Simulation summary

formula  system  functional  remark  mean effective co-ordination number of tantalum  average Ta–ligand distance in the first coordination shell [Å]  average atoms-in-molecules (AIM) charge on tantalum [e]  mean number of cations bound to N  average N–ligand distance in the first coordination shell [Å]  average atoms-in-molecules (AIM) charge on nitrogen [e]
freestanding ZrO2 membrane with (100) faces and 6 cation layers, derived from the polar oIII polymorph (Pca2_1)  polar axis c, 1×2 cell, bare, doped with 1 Ta for Zr and 1 N for O per 51 Å² cell, dopants in the middle layers  r2SCAN+rVV10  not checked against measurements; the doped film is only metastable  5.4  1.999  2.85  4  2.180  -1.62